DFT results

Within DD-PBE0 on HSE06 geometries, the Si_Ga–v_Ga complex in hexagonal GaN (charge -1, spin 1/2, about C1 symmetry, nucleus: N with 4 Ga at 1.95 to 1.96 Å, 2.97 Å from the atom with the most spin) is found to have a ¹⁴N isotropic hyperfine coupling constant of 4.81 MHz, a ¹⁴N dipolar HFCC A_dip (A∥ = A_iso + 2A_dip) of 2.12 MHz, a ¹⁴N nuclear quadrupole coupling constant of 0.06 MHz and a Voronoi spin population of the atom of 0.037 electrons. Within DD-PBE0 on HSE06 geometries, the point defect Al_i in wurtzite AlN (P63mc, no. 186) (charge 0, spin 1/2, about Cs symmetry, nucleus: N with 5 Al at 1.94 to 2.12 Å, 3.82 Å from the atom with the most spin, mean of 2 alike) is found to have a ¹⁴N isotropic hyperfine coupling constant of 17.3 MHz, a ¹⁴N dipolar HFCC A_dip (A∥ = A_iso + 2A_dip) of 0.94 MHz, a ¹⁴N nuclear quadrupole coupling constant of -0.35 MHz and a Voronoi spin population of the atom of 0.028 electrons. The B_Si–O_N complex in beta-Si3N4 (charge -1, spin 1/2, on the N site with 3 Si at a mean 1.74 Å, about C1 symmetry, nucleus: N with 3 Si at 1.71 to 1.74 Å, 2.86 Å from the atom with the most spin) was studied in PBEsol on HSE06 geometries (remark: this charge is never the stable one), where its ¹⁴N isotropic hyperfine coupling constant equals 18.3 MHz, its ¹⁴N dipolar HFCC A_dip (A∥ = A_iso + 2A_dip) equals 0.99 MHz, its ¹⁴N nuclear quadrupole coupling constant equals -2.01 MHz and its Voronoi spin population of the atom equals 0.037 electrons. Within DFT-HSE06, the point defect O_N in sinoite (Si2N2O) (charge -2, spin 1/2, about C1 symmetry, nucleus: N with 3 Si at 1.71 to 1.82 Å, 1.82 Å from the atom with the most spin) (remark: this charge is never the stable one) is found to have a ¹⁴N isotropic hyperfine coupling constant of 36.6 MHz, a ¹⁴N dipolar HFCC A_dip (A∥ = A_iso + 2A_dip) of 1.92 MHz, a ¹⁴N nuclear quadrupole coupling constant of -2.07 MHz, a η of 0.22, a Voronoi spin population of the atom of 0.050 electrons and a net s-electron spin within the atom's projector augmented-wave sphere of 0.012 electrons. Within DFT-HSE06, the Al_Hf–N_O complex in monoclinic HfO2 (P21/c, no. 14) (charge +3, spin 1/2, on the O site with 3 Hf at a mean 2.08 Å, about C1 symmetry, nucleus: N with 2 O at 1.30 to 1.35 Å, 1 Al at 1.92 Å and 1 Hf at 2.84 Å, part of the defect and with the most spin) is found to have a ¹⁴N isotropic hyperfine coupling constant of 41.3 MHz, a ¹⁴N dipolar HFCC A_dip (A∥ = A_iso + 2A_dip) of 34.5 MHz, a ¹⁴N nuclear quadrupole coupling constant of 4.79 MHz, a η of 0.42, a Voronoi spin population of the atom of 0.570 electrons and a net s-electron spin within the atom's projector augmented-wave sphere of 0.021 electrons. The point defect C_B in hexagonal BN (at the measured lattice, charge 0, spin 1/2, about C3v symmetry, nucleus: N with 3 B at 1.44 to 1.45 Å, 2.89 Å from the atom with the most spin, mean of 3 alike) was studied in PBEsol on HSE06 geometries, where its ¹⁴N isotropic hyperfine coupling constant equals -0.33 MHz, its ¹⁴N dipolar HFCC A_dip (A∥ = A_iso + 2A_dip) equals 0.73 MHz, its ¹⁴N nuclear quadrupole coupling constant equals 0.07 MHz and its Voronoi spin population of the atom equals 0.013 electrons. Within r²SCAN on HSE06 geometries, the N_O–H_i complex in zircon-type HfSiO4 (charge +1, spin 1/2, about C1 symmetry, nucleus: N with 1 H at 1.03 Å, 1 Si at 1.75 Å and 2 Hf at 2.23 to 2.69 Å, part of the defect and with the most spin) (remark: this charge is never the stable one; in a test radical the isotropic part was over 25% off the all-electron value) is found to have a ¹⁴N isotropic hyperfine coupling constant of 47.1 MHz and a ¹⁴N dipolar HFCC A_dip (A∥ = A_iso + 2A_dip) of 37.0 MHz. Within DFT-HSE06, the Cu_Zn–N_O complex in wurtzite ZnO (P63mc, no. 186) (charge 0, spin 1, about C1 symmetry, nucleus: N with 1 Cu at 1.82 Å and 3 Zn at 1.96 to 2.06 Å, part of the defect, 1.82 Å from the atom with the most spin) is found to have a ¹⁴N isotropic hyperfine coupling constant of 19.7 MHz, a ¹⁴N dipolar HFCC A_dip (A∥ = A_iso + 2A_dip) of 10.6 MHz, a ¹⁴N nuclear quadrupole coupling constant of 4.02 MHz, a η of 0.61, a Voronoi spin population of the atom of 0.778 electrons and a net s-electron spin within the atom's projector augmented-wave sphere of 0.023 electrons.